BeB9O16H3 (space group #1) / r²SCAN / shear elastic modulus: 141 GPa / elastic modulus (E): 323 GPa
Mn5Ge2SiB (space group #63) / r²SCAN / shear elastic modulus: 94 GPa / elastic modulus (E): 235 GPa
Cu2MnGeO4 (space group C222) / r2SCAN+U / shear elastic modulus: 15 GPa / elastic modulus (E): 42 GPa
CdTh5As4 (space group #87) / r2SCAN+rVV10 / shear elastic modulus: 45 GPa / elastic modulus (E): 116 GPa
ZnAuRhLa (space group #51) / r2SCAN+rVV10 / shear elastic modulus: 26 GPa / elastic modulus (E): 71 GPa
AuSrSF (space group #67) / r²SCAN / shear elastic modulus: 26 GPa / elastic modulus (E): 68 GPa
U4Co4GaAl (space group P2/m) / r²SCAN / shear elastic modulus: 86 GPa / elastic modulus (E): 220 GPa
ZrGeO4 (zirconium orthogermanate) (space group #88) / r²SCAN / shear elastic modulus: 98 GPa / elastic modulus (E): 257 GPa
AcRhO3 (space group Pnma) / r²SCAN / shear elastic modulus: 63 GPa / elastic modulus (E): 170 GPa
Fe2Se3 (diiron triselenide) (space group #167) / r²SCAN / shear elastic modulus: 32 GPa / elastic modulus (E): 83 GPa
HfCoO3 (space group #185) / r2SCAN+U / shear elastic modulus: 70 GPa / elastic modulus (E): 187 GPa
NaLiSn2 (space group R-3m) / r²SCAN / shear elastic modulus: 12 GPa / elastic modulus (E): 30 GPa
InPtLu (space group #189) / r²SCAN / shear elastic modulus: 36 GPa / elastic modulus (E): 98 GPa
Mo2Nb2BaK3O12 (space group #43) / r²SCAN / shear elastic modulus: 119 GPa / elastic modulus (E): 295 GPa
CrAgO4 (space group #85) / r2SCAN+U / shear elastic modulus: 13 GPa / elastic modulus (E): 30 GPa
Nb2LaBaO7 (space group #74) / r²SCAN / shear elastic modulus: 75 GPa / elastic modulus (E): 196 GPa
ZrScO2 (space group #166) / r²SCAN / shear elastic modulus: 70 GPa / elastic modulus (E): 183 GPa
KH2PO4 (space group Fdd2) / r²SCAN / shear elastic modulus: 17 GPa / elastic modulus (E): 42 GPa
TiMgLiSbO6 (space group #146) / r2SCAN+U / shear elastic modulus: 71 GPa / elastic modulus (E): 180 GPa
BNO4 (space group Pbcm) / r2SCAN+rVV10 / shear elastic modulus: 16 GPa / elastic modulus (E): 41 GPa
ZrMnO4 (space group #109) / r²SCAN / shear elastic modulus: 99 GPa / elastic modulus (E): 258 GPa
Ni4Pd (space group I4/mmm) / r2SCAN+rVV10 / shear elastic modulus: 94 GPa / elastic modulus (E): 247 GPa
V5Li8S14 (space group #11) / r²SCAN / shear elastic modulus: 31 GPa / elastic modulus (E): 78 GPa
Mn4SnTe2 (space group I4/mmm) / r2SCAN+rVV10 / shear elastic modulus: 16 GPa / elastic modulus (E): 40 GPa
ScCr2W2O3F9 (space group R32) / r2SCAN+U / shear elastic modulus: 19 GPa / elastic modulus (E): 52 GPa
InBiPb2TeSe3 (space group #47) / r2SCAN+rVV10 / shear elastic modulus: 22 GPa / elastic modulus (E): 58 GPa
Cu2Mg5As4 (space group #115) / r²SCAN / shear elastic modulus: 37 GPa / elastic modulus (E): 94 GPa
SrC2 (strontium acetylide) (space group #3) / GGA-PBEsol / shear elastic modulus: 21 GPa / elastic modulus (E): 57 GPa
Li2GeIrO6 (space group #146) / r²SCAN / shear elastic modulus: 103 GPa / elastic modulus (E): 257 GPa
Cr2SmSi2 (space group #139) / GGA-PBEsol / shear elastic modulus: 60 GPa / elastic modulus (E): 155 GPa
Fe5SiB2 (space group #140) / r²SCAN / shear elastic modulus: 126 GPa / elastic modulus (E): 314 GPa
MoN9 (space group #87) / r²SCAN / shear elastic modulus: 11 GPa / elastic modulus (E): 27 GPa